First-principles data

We ran RPBE on S substituting for Al at the (211) twin boundary in θ-CuAl2 (number of solute atoms per unit GB area = 1.36 nm⁻²) (remark: not checked against measurements; may include another fault beside the boundary) and found that its segregation energy from the same sort of site in bulk CuAl2 (negative if bound) (most stable site) is -0.31 eV.